First-principles data

Q: What does r2SCAN+rVV10 give for PbMgCdO<sub>4</sub> (No. 74)?
A: The G is 45 GPa and the tensile modulus is 120 GPa.

Task: estimate the the study of doping limits (r2SCAN, against HSE06's band edges) result for Cu<sub>2</sub>CdSn<sub>3</sub>S<sub>8</sub> (No. 166).
Answer: upper limit of the Fermi level under n-type doping, measured down from the CBM -0.16 eV and p-type doping limit above the VBM 0.69 eV